Simulation summary

c-BN, Be-vacancy pair (Be_B–V_N), charge +1, spin 1/2, about C3v symmetry, nucleus: B with 3 N at 1.49 Å, with the most spin, mean of 3 alike by DD-PBE0 on HSE06 geometries => a_iso(¹¹B) 14.9 MHz, ¹¹B anisotropic hyperfine constant b (A∥ = a + 2b) 11.1 MHz, boron-11 quadrupole coupling constant (QCC) 3.47 MHz, Voronoi atomic spin population ρ 0.196 electrons